r2SCAN run on Sc3GeTe2 (Fddd), (010) surface, 8.5 Å film finished: electron work function = 3.54 eV
r2SCAN run on Y2CuAl3 (Cm), (010) surface, 4.4 Å film finished: electron work function = 4.00 eV
r2SCAN run on Pd7CuAs2 (I4/mmm, #139), (100) surface plane, 4.0-Å-thick slab finished: electron work function = 4.62 eV
HISS run on Nb3WMo2, (010) film, about 8 Å thick ({100} on the underlying tetragonal axes), with Ta for the outermost Mo finished: electron work function = 3.76 eV
r2SCAN run on Au3CuIn2Sn6 (P-3m1, #164), (10-10) surface plane, 3.8-Å-thick slab finished: electron work function = 4.35 eV
rVV10 run on TaWS3Se (Pm, #6), nanosheet, number of layers: 3 (remark: doubtful) finished: electron work function = 5.66 eV
r2SCAN run on Ag2CuSbSe4 (I-42m, #121), (100) surface plane, 11.5-Å-thick slab (remark: doubtful) finished: electron work function = 5.06 eV
r2SCAN run on Pd5Ag3 (Fmmm), (110) surface, 9.1 Å film finished: electron work function = 4.99 eV
r2SCAN run on Mn3Ru2CoAs3 (Amm2), (010) surface, 5.5 Å film finished: electron work function = 4.31 eV
PBEsol run on pyrite-type PdN2, (110) surface plane, 5.1-Å-thick slab (remark: doubtful) finished: electron work function = 4.92 eV
PBEsol run on beta-OsP4, (001) surface plane, 4.7-Å-thick slab finished: electron work function = 4.99 eV
r2SCAN run on MnFe8 (I4/mmm, #139), (100) surface plane, 8.4-Å-thick slab (remark: doubtful) finished: electron work function = 3.83 eV
HISS run on La6RhCo2 (P-31m, #162), (11-20) surface plane, 3.5-Å-thick slab finished: electron work function = 2.79 eV
PBEsol run on Pd3AuBi2Sb6 (R-3, #148), (0001) surface plane, 7.4-Å-thick slab finished: electron work function = 4.02 eV
r2SCAN run on AuAg3 (C2/m, #12), (010) surface plane, 8.6-Å-thick slab finished: electron work function = 4.30 eV
r2SCAN run on half-Heusler LuPtSb, (110) surface plane, 9.1-Å-thick slab (remark: doubtful) finished: electron work function = 3.67 eV
EV93 run on V3Co7 (C2/m, #12), (100) surface plane, 12.4-Å-thick slab (remark: doubtful) finished: electron work function = 3.40 eV
HSE06 run on CrTaC2 (P4/mmm, #123), (110) surface plane, 10.8-Å-thick slab (remark: doubtful) finished: electron work function = 4.27 eV
rVV10 run on V3S2 (I4/mmm, #139), nanosheet, 1-layer-thick film finished: electron work function = 4.51 eV
HSE06 run on ZrPd2Zn2 (P4/mbm), (100) surface, 11.0 Å film finished: electron work function = 4.37 eV
r²SCAN+SOC run on Au6Ag2Ge (Cmmm), (010) surface, 14.1 Å film finished: electron work function = 4.94 eV
r2SCAN run on Ti2VSi2Ge (Cmmm), (010) surface, 12.8 Å film finished: electron work function = 3.81 eV
HSE06 run on Pd2Cu3Ga8 (Cmmm, #65), (010) surface plane, 12.3-Å-thick slab finished: electron work function = 4.41 eV
vdW-DF2 run on HfNiSi3 (Cmmm, #65), (100) surface plane, 5.8-Å-thick slab finished: electron work function = 4.88 eV